Calculated properties

HSE06 gives a Zn dopant on a Si site (Zn_Si) in 3C-silicon carbide (3C polytype, charge -1, spin 1/2, about C3v symmetry, nucleus: Si with 4 C at 1.88 to 1.89 Å, 3.43 Å from the atom with the most spin, mean of 3 alike) a N↑ − N↓ in the atom's Voronoi cell of -0.001 electrons and an atomic p spin population ρp (PAW sphere) of -0.001 electrons.
r2SCAN+rVV10 with HSE06 band edges gives Bi on Sb's site in zinc-blende InSb [F-43m] (in the growth that favours it most, with chemical potentials relative to the elements of 0 eV for Bi and -0.33 eV for Sb) (remark: an unsure finite-size correction; not checked against measurements) an E_form at the VBM (q = 0) of 0.03 eV and a defect formation energy at mid-gap of 0.03 eV.
harmonic transition-state theory on RPBE//rev-vdW-DF2 gives the reaction Ru(MeCp)2* → Ru(cyclo[C(CH2)CHCHCHCH])(MeCp)* + H* on Ru(0001) precovered with 7.5 NH per nm² (in-plane cell area 1.59 nm²) (remark: the layer has a lower arrangement that the search missed; may be too fast, as any rise to the separated fragments isn't counted; the reactant is unbound in this method, so this means little) a log10 k_fwd (s⁻¹) at 200 °C of -7.5, a log10 k_fwd (s⁻¹) at 300 °C of -4.0 and a log10 k_fwd (s⁻¹) at 400 °C of -1.5.
HSE06 on r2SCAN+rVV10 geometries predicts that a (001) superlattice of perovskite CaTiO3 and CaHfO3 (1 and 1 cation planes in turn, stress-free) (remark: not checked against measurements) has a total energy relative to the perovskite end members (0.5 CaTiO3 + 0.5 CaHfO3) of 65.9 meV per formula unit.
HSE06 predicts that interstitial Ru (Ru_i) in 2H-molybdenum ditelluride (remark: a lower state may be missing; less sure for a partly filled d or f shell; this method missed its lab check) has a (0/+) CTL above the VBM of 0.37 eV, a (0/+) CTL below the CBM of 0.84 eV, a (−/0) CTL above the VBM of 0.80 eV and a (−/0) CTL below the CBM of 0.41 eV.
HISS predicts that interstitial H near the interface of amorphous Al2O3 on amorphous SiO2 (0.7 Å into the amorphous SiO2 from interface 1, bonded to 1 O at charge +1, bonded to 2 Al at charge -1) (remark: one site in one model; a metastable level in HSE06; the same calculation in HSE06 missed its lab check) has a (+1/0) charge transition level above the a-Al2O3 VBM of 6.00 eV.
rev-vdW-DF2 predicts that an ordered monolayer of the carboxylic acid C12H24O3 (R-COOH → RCOO* + ½ H2, R = 11-hydroxyundecyl) on bare RuAl(110) (3.99 molecules per nm², 1 per cell) (remark: this kind of calculation missed its lab check; r2SCAN+rVV10's magnetism here may be an artefact; such changes were mostly too negative) has a WF shift vs. uncoated substrate of -1.09 eV.
PBEsol ΔSCF on r2SCAN+rVV10 geometries gives a Si atom (in Cl2HSi; bonded to H and 2 Cl, and to N of the surface) of reacted SiHCl3 (split into Cl2HSi (on Al and N) and Cl (on Al)) on clean AlN(10-10) surface (surface concentration Γ = 1.08 nm⁻²) (remark: its lab check passed, but had no case like this; other products may be lower) a Si 2p3/2 BE (vs. E_vac of the adsorbate-free surface, one-point calibration to experiment) of 107.41 eV.
r²SCAN gives a Ga atom (bonded to 4 O; 3.89 Å from the defect) at an O vacancy (charge +2; the missing O was bonded to 1 In, 1 Ga and 1 Zn; nearest metals Zn at 1.7 Å, Ga at 1.9 Å, In at 2.3 Å, Ga at 3.5 Å and Ga at 3.8 Å) in non-crystalline In–Ga–Zn oxide with [In]:[Ga]:[Zn] = 2:3:1 (remark: such values missed their lab check; a learned potential made the glass) a gallium-71 quadrupolar coupling C_Q of 15.5 MHz and an EFG asymmetry parameter η of 0.76.
transition-state theory with Eckart tunneling on PBE0-D3(BJ)//ωB97X-D3(BJ) gives the gas-phase reaction SiHI2OH + H2O → SiI2(OH)2 + H2 (remark: the same calculation in ωB97M-V missed its lab check on rates) a log10 rate constant (cm3 molecule-1 s-1, 100 °C, high-P limit) of -30.6, a log10 rate constant (cm3 molecule-1 s-1, 200 °C, high-P limit) of -27.2, a log10 rate constant (cm3 molecule-1 s-1, 300 °C, high-P limit) of -24.9 and a log10 rate constant (cm3 molecule-1 s-1, 400 °C, high-P limit) of -23.2.
harmonic transition-state theory on rev-vdW-DF2 predicts that the reaction Ti(NH2)Cp2* + H* → Ti(NH2)(Cp)* + CpH* on N/Ti-terminated TiN(100) (remark: this method missed its lab check on barriers; the saddle is only one stage's, and another may be higher; the barrier may be far too high, as the path may not begin at the reactant's lowest pose; DFT didn't follow the whole path) has a log10 of the forward rate constant in s⁻¹ at 200 °C, per site at unit coverages of 1.9, a log10 of the forward rate constant in s⁻¹ at 300 °C, per site at unit coverages of 3.8, a log10 of the forward rate constant in s⁻¹ at 400 °C, per site at unit coverages of 5.0 and a log10(k_rev/s⁻¹) at 300 °C, per site at unit coverages of 5.8.
HSE06 ΔSCF on HSE06+D3(BJ) geometries predicts that an S atom (bonded to 1 S at 2.02 Å and 3 Mo at 2.39 to 2.40 Å; bonded to the added S; 1.4 Å into the monolayer MoS2 from the interface) at S on O's site (charge +2; 0.6 Å into the amorphous Al2O3 from the interface) in a stack of 1L MoS2 covered by amorphous Al2O3 (remark: atoms' shifts narrowly missed their lab check; one small model of the interface; includes a wider rearrangement of the stack; atoms move off their sites) has a ΔEB(S 2p) relative to the same atom in the defect-free system of 2.41 eV.
r2SCAN+rVV10 gives a single Y atom adsorbed on the pristine β-Si3N4(0001) surface (remark: this method missed its lab check on barriers; the adatom is metastable, as it's lower once it enters or rearranges the surface; it may sink or react before it hops; the surface is metastable, as it has a lower form) an activation energy for adatom hopping along the easiest direction of 2.326 eV.
HSE06 predicts that the hydrogen–oxygen-vacancy complex in the vicinity of the Si(001)–HfO2 interface (in amorphous HfO2, 2.7 Å from interface 1, where the upper (001) face of Si meets HfO2) (remark: one site in one model; the passivant doesn't stay bonded at the defect; a nearby site is lower; a lower state of another sort isn't counted; includes a wider rearrangement of the stack; its depth differs with its charge; this method missed its lab check) has a +3/+1 trap level above the silicon valence band edge of 0.45 eV.
r²SCAN predicts that the C-N pair (C_O–N_O) in corundum (aluminum oxide) (charge +2, C1 symmetry, local vibrational mode: the highest of 2, shared by the defect's C and N) (remark: its lab check passed, but had no case like this) has an isotopic shift in harmonic frequency on replacing the defect's ¹⁴N with ¹⁵N of -15.0 1/cm and a harmonic vibrational frequency shift on substituting ¹³C for the defect's ¹²C of -23.7 1/cm.
rev-vdW-DF2 gives an ordered monolayer of the silanetriol C18H40O3Si (O-H* + R-Si(OH)3 → O-Si(OH)2R* + H2O, R = octadecyl) on hydroxylated rutile SnO2(110), with 4.7 terminal OH and 4.7 bridging OH per nm² (4.66 molecules/nm², 2 per cell) (remark: not checked against measurements; sensitive to the slab's thickness; the silanes aren't cross-linked) a SAM formation energy per molecule vs the unfunctionalized surface and gas-phase precursor (negative if exothermic) of -1.64 eV and an areal reaction energy ΔE/A (uncoated surface and gas as reference, ΔE < 0 favorable) of -7.7 eV/nm².